Calculated properties

Within MS-PBEl, a neutral Ti vacancy defect in TiNb<sub>2</sub>Ge<sub>2</sub> (space group P4/mbm) (periodic cell with 30 atoms) is found to have a density of states within about 0.4 eV of the Fermi energy of 0.452 states/eV per atom. ordered LaIr<sub>2</sub>Sn<sub>1.5</sub>Ge<sub>0.5</sub> (space group P-4m2) was studied in r2SCAN meta-GGA, where its density of states within about 0.4 eV of the Fermi energy equals 0.517 states/eV per atom. Within SG4, Sr2NiCuAs2 (space group P-6m2) (remark: doubtful) is found to have a density of states within about 0.4 eV of the Fermi energy of 0.398 states/eV per atom. A neutral Mg vacancy (12-fold site) in BaMg6Ga4 (space group P-6m2) (33-atom cell) was studied in rev-vdW-DF2, where its density of states within about 0.4 eV of the Fermi energy equals 0.322 states/eV per atom. A neutral Ge interstitial in V10Ge7 (space group P-31m) (34-atom cell) was studied in r2SCAN meta-GGA, where its density of states within about 0.4 eV of the Fermi energy equals 0.750 states/eV per atom. Ag<sub>23</sub>AuSn<sub>8</sub> (space group P4/mmm) was studied in HSE06 hybrid DFT (remark: doubtful), where its density of states within about 0.4 eV of the Fermi energy equals 0.249 states/eV per atom. Within HISS, a neutral Zr vacancy defect (3-fold site) in Zr<sub>4</sub>GaN<sub>3</sub> (space group P6<sub>3</sub>/mmc) (periodic cell with 48 atoms) is found to have a density of states within about 0.4 eV of the Fermi energy of 0.246 states/eV per atom. A neutral Zr vacancy (site 1 of 2) in Zr2TiMo3N6 (space group P312) (36-atom cell) was studied in HSE06 hybrid DFT, where its density of states within about 0.4 eV of the Fermi energy equals 0.282 states/eV per atom. Within HSEsol, a neutral Sn antisite on the Rh site (site 3 of 3) in La<sub>2</sub>Rh<sub>4</sub>CuSn<sub>3</sub> (space group P-4m2) (periodic cell with 30 atoms) is found to have a density of states within about 0.4 eV of the Fermi energy of 0.407 states/eV per atom. A neutral S antisite on the Se site in ordered PtSSe<sub>0.5</sub>Te<sub>0.5</sub> (space group P2/m) (periodic cell with 24 atoms) was studied in mBEEF, where its density of states within about 0.4 eV of the Fermi energy equals 0.170 states/eV per atom. W<sub>2</sub>B (space group I4/mcm) was studied in DFT-LDA, where its density of states within about 0.4 eV of the Fermi energy equals 0.544 states/eV per atom. Within DFT (PBEsol), Al replacing Ru in orthorhombic RuB<sub>2</sub> (sublattice concentration 1/8) is found to have a density of states within about 0.4 eV of the Fermi energy of 0.270 states/eV per atom. Within r2SCAN+SOC, ordered Ta<sub>0.75</sub>Nb<sub>0.25</sub>P (space group Imm2) is found to have a density of states within about 0.4 eV of the Fermi energy of 0.186 states/eV per atom. Hf replacing Y (next to 3 N) in Y<sub>8</sub>CN<sub>3</sub> (space group R-3m) (sublattice concentration 1/32) was studied in HSE12s, where its density of states within about 0.4 eV of the Fermi energy equals 0.551 states/eV per atom. Within DFT (PBEsol), Re replacing Mn in MnFeCo<sub>2</sub>Ni<sub>4</sub> (space group C2/m) (sublattice concentration 1/4) is found to have a density of states within about 0.4 eV of the Fermi energy of 1.056 states/eV per atom, an electron spin polarization in an energy window around E<sub>F</sub> of -12.18 %, a total spin moment m<sub>s</sub> of the cell of 37.78 Bohr magnetons and a highest spin magnetic moment among all atomic sites of 2.944 Bohr magnetons. Within optPBE-vdW, Ir<sub>2</sub>SnB<sub>2</sub> (space group I4/mmm) is found to have a density of states within about 0.4 eV of the Fermi energy of 0.334 states/eV per atom. Within BEEF-vdW, Ta3VCu2 (space group Amm2) is found to have a density of states within about 0.4 eV of the Fermi energy of 0.862 states/eV per atom and an excess enthalpy over a mechanical mixture of Fmmm V<sub>2</sub>Cu and Fmmm Ta<sub>2</sub>Cu of 25.83 meV/atom. F replacing O (next to 2 Ti and 1 W) in WTiO<sub>4</sub> (space group I-4m2) (5% F substitution) was studied in r2SCAN+SOC, where its density of states within about 0.4 eV of the Fermi energy equals 0.247 states/eV per atom. Y2Sc2In2O (space group I4/mmm) was studied in DFT-LDA (remark: doubtful: the average over energy may be far from the value at the Fermi level itself, and can even change the other way), where its density of states within about 0.4 eV of the Fermi energy equals 0.613 states/eV per atom. Within WC, Ge replacing Ni in CuAl2-type Ta<sub>2</sub>Ni (space group I4/mcm) (25% Ge substitution) is found to have a density of states within about 0.4 eV of the Fermi energy of 0.830 states/eV per atom. Within HSE06 hybrid DFT, Mn<sub>3</sub>Ga<sub>2</sub>Al (space group Cmmm) is found to have a density of states within about 0.4 eV of the Fermi energy of 0.373 states/eV per atom, an electron spin polarization in an energy window around E<sub>F</sub> of -39.07 % and a highest spin magnetic moment among all atomic sites of 3.752 Bohr magnetons. Within r2SCAN+rVV10, SrAuAl (space group Pnma) is found to have a density of states within about 0.4 eV of the Fermi energy of 0.435 states/eV per atom. Within r2SCAN meta-GGA, Pd<sub>3</sub>Hg<sub>4</sub> (space group Immm) is found to have a density of states within about 0.4 eV of the Fermi energy of 0.323 states/eV per atom. Within r2SCAN meta-GGA, Pd replacing Co (8-fold site) in MnCo<sub>3</sub>Ga<sub>4</sub> (space group P4/mmm) (sublattice concentration 1/12) (remark: doubtful: it relaxed to a cell whose proportions differ from the given one's by over 8%) is found to have a density of states within about 0.4 eV of the Fermi energy of 0.393 states/eV per atom, an electron spin polarization in an energy window around E<sub>F</sub> of -8.67 %, a total spin moment m<sub>s</sub> of the cell of 8.693 Bohr magnetons and a highest spin magnetic moment among all atomic sites of 3.320 Bohr magnetons. Within GAM, Ca3ZnIn4N4 (space group I4mm) (remark: doubtful) is found to have a density of states within about 0.4 eV of the Fermi energy of 0.175 states/eV per atom. Fe replacing Co (site 1 of 4) in Sc<sub>3</sub>Co<sub>8</sub>Sn (space group P3m1) (sublattice concentration 1/24) was studied in DFT (PBEsol), where its density of states within about 0.4 eV of the Fermi energy equals 1.199 states/eV per atom, its electron spin polarization in an energy window around E<sub>F</sub> equals -34.75 %, its total spin moment m<sub>s</sub> of the cell equals 20.66 Bohr magnetons and its highest spin magnetic moment among all atomic sites equals 1.925 Bohr magnetons. Within DFT-LDA, Ag replacing Pt (14-fold site) in CaSc<sub>2</sub>Pt<sub>3</sub> (space group P4/mmm) (sublattice concentration 1/12) is found to have a density of states within about 0.4 eV of the Fermi energy of 0.539 states/eV per atom. Within TM, Ta replacing Mn in L10 PtMn (sublattice concentration 1/16) (remark: doubtful: the run may have ended in a false, metastable or unconverged electronic or spin state) is found to have a density of states within about 0.4 eV of the Fermi energy of 0.509 states/eV per atom. Fe substituting for Cu in CoCu2 (space group I4/mmm) (25% Fe) was studied in DFT (PBEsol), where its density of states within about 0.4 eV of the Fermi energy equals 0.794 states/eV per atom, its electron spin polarization in an energy window around E<sub>F</sub> equals -52.12 %, its total spin moment m<sub>s</sub> of the cell equals 5.61 Bohr magnetons and its highest spin magnetic moment among all atomic sites equals 2.528 Bohr magnetons. Mg replacing Mn (next to 4 Ge and 4 Mn) in inverse Heusler Mn<sub>2</sub>CoGe (12.5% Mg substitution) was studied in DFT (PBEsol) (remark: doubtful), where its density of states within about 0.4 eV of the Fermi energy equals 0.685 states/eV per atom, its electron spin polarization in an energy window around E<sub>F</sub> equals 52.62 %, its total spin moment m<sub>s</sub> of the cell equals 13.04 Bohr magnetons and its highest spin magnetic moment among all atomic sites equals 2.801 Bohr magnetons. Nb replacing Al (site 3 of 5) in TiAl<sub>3</sub> (space group I4/mmm) (8.33% Nb substitution) was studied in r2SCAN meta-GGA, where its density of states within about 0.4 eV of the Fermi energy equals 0.395 states/eV per atom. Within r2SCAN meta-GGA, Au replacing Pd in La<sub>5</sub>PdCu<sub>2</sub> (space group Fmmm) (sublattice concentration 1/4) is found to have a density of states within about 0.4 eV of the Fermi energy of 1.156 states/eV per atom.